Simulation summary

Task: estimate the PBE0-D3(BJ)/SMD//B3LYP-D4 with no outer waters result for the aqueous conversion of [TiO(C2O4)(OH)2]²⁻ (distorted square pyramidal, singlet, ligand bound by 2 carboxyl O) to [TiO(C2O4)(OH)2(H2O)]²⁻ (octahedral, singlet, ligand bound by 2 carboxyl O) (balanced by liquid water; ligand, in any protonation state: oxalate) (remark: not checked against measurements).
Answer: change in standard Gibbs free energy at 25 °C 25.5 kJ mol⁻¹

Task: estimate the optB88-vdW on rev-vdW-DF2 geometries result for an ordered monolayer of the carboxylic acid C12H24O3 (R-COOH → RCOO* + H*, R = 11-hydroxyundecyl, H* on a surface anion) on clean α-Al₂O₃(0001) surface (2.56 molecules per nm², 1 per cell) (remark: this kind of calculation missed its lab check; such changes were mostly too negative).
Answer: work function change upon coating (vacuum level shift, no band bending) -1.85 eV

Q: What does r2SCAN give for an O atom (bonded to 1 In, 1 Ga and 2 Zn at 1.91 to 2.22 Å) in amorphous In-Ga-Zn-O (In:Ga:Zn = 5:1:6) (defect-free, quenched sample 1) (remark: such values missed their lab check; a learned potential made the glass)?
A: The ¹⁷O QCC (C_Q) is 1.92 MHz and the EFG tensor asymmetry is 0.71.

Q: What does detailed balance with unit sticking on r2SCAN+rVV10//rev-vdW-DF2 give for adsorbed SiH₃N(C(CH₃)(NCH₃))(CH₃) on δ-Ni₂Si(100) (Ni termination, lattice parameters b < a < c) (remark: the same calculation in rev-vdW-DF2 missed its lab check on binding energies; some starts fell apart, so it may be short-lived)?
A: The base-10 logarithm of the desorption rate constant in s⁻¹ at 200 °C is -14.3, the base-10 logarithm of the desorption rate constant in s⁻¹ at 300 °C is -8.3 and the base-10 logarithm of the desorption rate constant in s⁻¹ at 400 °C is -4.2.

Q: What does HSE06 on r2SCAN+rVV10 geometries give for layered hexagonal phase of GaN with a scandium cation fraction of 8.33%, constrained to stay flat (clamped to the wurtzite phase's (0001) plane at +2% biaxial strain, one quasi-random Ga44Sc4N48 cell) (remark: not checked against measurements)?
A: The energy difference from the wurtzite film, E − E_film(wurtzite) is 421.5 meV per formula unit.

Task: estimate the ωB97X-D3(BJ) result for the transition state for conversion of BCl₃ and CH₃OH into BCl₂OCH₃ and HCl by homogeneous vapor-phase protonolysis (singlet path).
Answer: bond-forming H···Cl distance 1.55 Å and Mayer bond order (MBO) of the H–Cl bond being formed 0.53

Q: What does r2SCAN+rVV10 give for a surface Si atom (bonded to 3 Si, and to Ge of the adsorbate; 0.4 Å below the adsorbate-free surface's top heavy atom) beside reacted GeCl4 (split into Cl2Ge (on Si) and 2 × Cl (on Si)) on Si(100)-p(2×2) (clean, buckled dimers) (coverage 0.85 per nm²) (remark: other products may be lower)?
A: The min. Si-Si bond distance is 2.33 Å, the longest Si–Si bond is 2.37 Å and the distance from surface Si to the bonded Ge atom of the adsorbate is 2.49 Å.

Q: What does HSE06 give for Co on Ge's site in diamond-cubic Ge (Fd-3m) (net spin 1 μB at charge 0 and 2 μB at charge -1) (remark: may be a broken-symmetry spin state; depends on the cell's size; such barriers missed their lab check, and real ones can be far lower)?
A: The Marcus barrier height for hole trapping at the defect with charge -1 is 0.12 eV.

Q: What does optB88-vdW//r2SCAN+rVV10 give for the reaction O-H* + HfCl4 → O-HfCl3* + HCl at a full inhibitor layer of butylphosphonic acid (bound by BuPO3H2 + OH* → PC4H10O3* + H2O; 4.5 per nm²) on hydroxylated monoclinic ZrO₂ (1̄11) surface with a bridging OH density of 4.5 nm⁻² (1.33 nm² cell) (remark: not checked against measurements; from a constrained structure, not a true saddle; the reference layer relaxed to a lower form)?
A: The ΔE‡ relative to the separated reactants is 3.50 eV, the activation barrier relative to the adsorbed state is 4.77 eV and the transition-state destabilization by the inhibitor (positive if raised), inhibited minus uninhibited surface at their respective best sites is 5.61 eV.

Q: What does transition-state theory on CCSD(T)//PBE0-D3(BJ) give for the gas-phase reaction BEt3 + H2S → BEt2(SH) + C2H6 (remark: not checked against measurements; the barrier from the reactants' complex may be much higher)?
A: The common logarithm of the pseudo-unimolecular rate constant in s⁻¹ at 200 °C with the co-reactant at 100 Pa is -7.3, the common logarithm of the pseudo-unimolecular rate constant in s⁻¹ at 300 °C with the co-reactant at 100 Pa is -5.6 and the common logarithm of the pseudo-unimolecular rate constant in s⁻¹ at 400 °C with the co-reactant at 100 Pa is -4.4.

Task: estimate the r2SCAN result for a Ga atom (bonded to 4 O; 3.97 Å from the defect) at interstitial H (charge +1; as a hydroxyl; nearest metals Ga at 2.4 Å, Zn at 2.5 Å, Ga at 3.2 Å, In at 3.3 Å and In at 3.6 Å) in amorphous In-Ga-Zn-O (In:Ga:Zn = 1:1:2) (remark: such values missed their lab check; a learned potential made the glass).
Answer: ⁷¹Ga NMR quadrupolar coupling parameter C_Q 6.4 MHz and EFG tensor asymmetry 0.79

Q: What does HSE06 give for a complex of substitutional F on the O site and interstitial H in m-HfO₂ (charge -1, spin 1/2, on the O site with 3 Hf at a mean 2.08 Å, about C1 symmetry, nucleus: O with 4 Hf at 2.12 to 2.28 Å, 2.12 Å from the atom with the most spin) (remark: this charge is never the stable one)?
A: The spin-up minus spin-down p occupation in the atom's PAW sphere is 0.017 electrons.

Q: What does LAK on r2SCAN geometries give for a Zn atom (bonded to 4 O; 2.47 Å from the defect) at interstitial H (charge -1; as a hydroxyl; nearest metals Zn at 2.5 Å, In at 2.7 Å, In at 2.7 Å, Zn at 3.1 Å and In at 3.3 Å) in low-density amorphous InGaZnO₄ (5.24 g/cm³) (remark: such values missed their lab check; a learned potential made the glass; it may ionize in a larger cell; metals trap two of the electrons, and in HSE06 such forms are almost never as stable as charge +1; includes a lasting rearrangement of the glass)?
A: The ⁶⁷Zn C_Q is 16.5 MHz.

Q: What does scalar-relativistic CCSD(T) give for the isolated neutral Zn–Sn diatomic system (lowest electronic state found, relative to the separate atoms) (remark: not checked against measurements)?
A: The energy relative to the separated atoms at R = 2.4 Å is -0.388 eV.

Q: What does CCSD(T)//ωB97X-D3(BJ) give for the gas-phase dissociative ionization e⁻ + AlMe2(SiMe3) → AlMe2⁺ + SiMe3 + 2 e⁻ (remark: not checked against measurements)?
A: The thermodynamic energy threshold E_thr at 0 K is 9.16 eV.

Q: What does ωB97M-V/SMD//B3LYP-D4 with 12 explicit outer waters and a learned potential's vibrations give for the aqueous conversion of [WO2(C2H3O2)(OH)3]²⁻ (octahedral, singlet, ligand bound by 1 carboxyl O) to [WO3(C2H3O2)(OH)]²⁻ (trigonal bipyramidal, singlet, ligand bound by 1 carboxyl O) (balanced by liquid water; ligand, in any protonation state: acetate) (remark: not checked against measurements; unsure by about 10 kJ/mol)?
A: The change in standard Gibbs free energy at 25 °C is 6.0 kJ mol⁻¹.

Q: What does CCSD(T)//ωB97X-D3(BJ) give for gas-phase dissociative attachment (e + YI₂(OH) → OH⁻ + YI₂) (remark: not checked against measurements)?
A: The thermodynamic energy threshold E_thr at 0 K is 3.92 eV.

Task: estimate the ωB97M-V//r2SCAN+rVV10 with a CCSD(T) cluster correction result for the etch step (*NH)(*O)2SiF + HF(g) + H2O(g) → (*O)2SiF2···*NH2 + H2O(g) (HF adding across the Si-N back bond, with H2O as the proton's relay; NH in place of one of the site's O neighbours) on silanol-terminated alpha-cristobalite SiO₂ (101) surface, 4.9 OH nm⁻², all single silanols (1.63 nm² cell) (remark: r2SCAN+rVV10 missed its lab check on barriers).
Answer: Ea from the adsorbed state 1.04 eV, saddle-point energy relative to the separated reactants -0.01 eV and reverse barrier height referenced to the adsorbed products 0.88 eV

Q: What does optB86b-vdW on r2SCAN geometries give for Ag diffusion by exchange with a vacancy in Rh (Fm3̄m, #225) (on Rh's site, paired with a vacancy of Rh) (remark: the same calculation in r2SCAN missed its lab check on differences between solutes)?
A: The diffusion activation energy at the equilibrium vacancy concentration is 3.70 eV and the diffusion activation energy at constant vacancy concentration is 1.66 eV.

Task: estimate the HSE06 on r2SCAN geometries result for an O atom (bonded to 2 In and 1 Ga; 2.98 Å from the defect) at an O vacancy holding one H (charge -1; as H on metal; the missing O was bonded to 3 In and 1 Zn; nearest metals Zn at 1.8 Å, In at 2.2 Å, In at 2.7 Å, In at 2.8 Å and In at 3.4 Å) in amorphous In-Ga-Zn-O (In:Ga:Zn = 2:1:1) (remark: such values missed their lab check; a learned potential made the glass; it may ionize in a larger cell; metals trap two of the electrons, and in HSE06 such forms are almost never as stable as charge +1).
Answer: ¹⁷O QCC (C_Q) 5.11 MHz

Q: What does r2SCAN give for Si on C's site next to a vacancy of C in 4H-SiC (P63mc) (4H polytype, charge 0, on the C site with 4 Si at 1.89 Å and the C site with 4 Si at 1.88 to 1.90 Å, atom: Si with 3 C at 1.87 to 1.97 Å, 1.9 Å from the defect) (remark: leaves out electrons in basins with no nucleus)?
A: The Si Bader charge q (ground state) is 2.00 e and the Δq_Bader(Si) relative to the pristine bulk is -0.73 e.

Task: estimate the HSE06 on r2SCAN geometries result for an In atom (bonded to 5 O; 3.91 Å from the defect) at interstitial H (charge -1; as a hydroxyl; nearest metals Ga at 2.4 Å, Zn at 2.5 Å, In at 3.1 Å, Ga at 3.4 Å and Zn at 3.7 Å) in amorphous In-Ga-Zn oxide (In:Ga:Zn = 1:3:2) (remark: such values missed their lab check, which had only other elements; a learned potential made the glass; it may ionize in a larger cell; metals trap two of the electrons, and in HSE06 such forms are almost never as stable as charge +1; the sign means little, as η is near 1).
Answer: indium-115 quadrupolar coupling C_Q 196 MHz

Task: estimate the TASK result for an O vacancy near the SiO₂/4H-SiC(11̄00) interface (1.2 Å into the amorphous SiO2 from interface 2, at a site bonded to 2 Si) (remark: one site in one model; one charge is only metastable; the same calculation in HSE06 missed its lab check).
Answer: position of the +2/+1 charge transition level relative to the valence-band maximum of 4H-SiC -0.19 eV, position of the +2/0 charge transition level relative to the valence-band maximum of 4H-SiC -0.25 eV and position of the +1/0 charge transition level relative to the valence-band maximum of 4H-SiC -0.32 eV

Task: estimate the HSE06 ΔSCF on r2SCAN+rVV10 geometries result for a Hf atom (in Cl3Hf; bonded to 3 Cl, and to 3 O of the surface) of the adsorbed product of the step HfCl4 → HfCl3* + Cl* on pristine rutile SnO₂(110) (coverage 0.78 per nm²) (remark: not checked against measurements; the product may have lower forms; less sure for a transition metal in a compound).
Answer: Hf 4f7/2 chemical shift referenced to the hafnium atom bonded to 4 Cl in the free HfCl₄ molecule -0.63 eV

Q: What does HISS give for N on O's site in β-Ga2O3 (C2/m) (on the O site with 3 Ga neighbours at a mean 1.91 Å, net spin 1 μB at charge +4 and 0 μB at charge +3) (remark: it has rearranged away from the named sites; the same atoms are lower as another defect; one charge is never the lowest (negative U); the spin is unsure; such values missed their lab check)?
A: The Eem for electron capture at q = +4 (vertical, if radiative) is 1.86 eV.

Q: What does r2SCAN give for an O atom (bonded to 2 Ga and 1 Zn; 2.69 Å from the defect) at an O vacancy holding one H (charge -1; as H on metal; the missing O was bonded to 2 Ga and 2 Zn; nearest metals Ga at 1.5 Å, Ga at 1.6 Å, Zn at 1.9 Å, Zn at 2.4 Å and Zn at 2.9 Å) in amorphous Ga-Zn mixed oxide with a molar Ga-to-Zn ratio of 1:1 (remark: such values missed their lab check; a learned potential made the glass; metals trap two of the electrons, and in HSE06 such forms are almost never as stable as charge +1)?
A: The ¹⁷O QCC (C_Q) is 4.85 MHz and the EFG tensor asymmetry is 0.73.

Q: What does HSE06 (relaxed in HSE06) give for H interstitial in amorphous In-Ga-Zn-O (In:Ga:Zn = 1:1:4) (remark: a learned potential made the glass; not checked against measurements; the RPA puts such levels lower in energy)?
A: The width (standard deviation) of the distribution of (+1/-1) transition levels over sites (charge -1 limited to the hydride form) is 0.16 eV.

Q: What does r2SCAN give for an O atom (neighbours Zn at 2.01 Å (which has 4 O), In at 2.17 Å (6 O), In at 2.18 Å (5 O), In at 2.32 Å (6 O); 2.54 Å from the defect) at interstitial H (charge 0; as H on metal; nearest metals Zn at 1.7 Å, In at 2.3 Å, Zn at 2.4 Å, Zn at 2.6 Å and In at 3.2 Å) in amorphous In-Zn mixed oxide with a molar In-to-Zn ratio of 2:1 (remark: a learned potential made the glass; the structure isn't a minimum in HSE06; this form is never the stable one in HSE06)?
A: The ¹⁷O Fermi contact term is -27.4 MHz, the ¹⁷O hyperfine tensor eigenvalue closest to zero is -4.5 MHz, the ¹⁷O HFC tensor principal value of intermediate magnitude is -4.7 MHz and the ¹⁷O hyperfine coupling Azz (largest-magnitude principal value) is -72.9 MHz.

Task: estimate the scalar-relativistic r2SCAN result for an isolated pair of neutral O and K atoms (lowest electronic state found, the interaction energy over the bare nuclei's repulsion) (remark: not checked against measurements).
Answer: screening function φ(0.8 Å) 0.0271, screening function φ(0.9 Å) 0.0174, screening function φ(1 Å) 0.0113, screening function φ(1.1 Å) 0.00737, screening function φ(1.2 Å) 0.00485 and screening function φ(1.3 Å) 0.00309

Task: estimate the DLPNO-CCSD(T)/CBS//B3LYP-D4 plus ωB97M-V/SMD solvation with no outer waters result for [Ge(OH)₆]²⁻ + C₂H₅NO₂ ⇌ [Ge(C₂H₄NO₂)(OH)₅]²⁻ + H₂O in water (ligand, in any protonation state: glycinate) (remark: not checked against measurements, and ωB97M-V/SMD's mean absolute error on binding constants is 8.1 log units).
Answer: log_10 K (25 °C) 5.8

Q: What does HSE06 give for Ge on Si's site next to a vacancy of N in β-Si3N4 (P63/m) (charge 0, spin 1/2, on the N site with 3 Si at a mean 1.73 Å, about Cs symmetry, nucleus: N with 2 Si at 1.72 Å and 1 Ge at 1.95 Å, 3.02 Å from the atom with the most spin)?
A: The spin-up minus spin-down p occupation in the atom's PAW sphere is 0.024 electrons.

Q: What does PBEsol + non-self-consistent spin-orbit coupling on rescaled r2SCAN geometries give for a self-supporting film (orientation (110), thickness 0.22 nm) of Mo (Im3̄m, #229) (1 atomic layer, 300 K, current along [1-1-1]) (remark: not checked against measurements; the relaxation wasn't fully converged; functionals differ widely on its moments)?
A: The ballistic conductance per unit width at E − EF = -0.2 eV is 9.90 G₀/nm, the ballistic conductance per unit width at E − EF = -0.1 eV is 9.99 G₀/nm, the ballistic conductance per unit width at E − EF = +0.1 eV is 10.6 G₀/nm and the ballistic conductance per unit width at E − EF = +0.2 eV is 10.8 G₀/nm.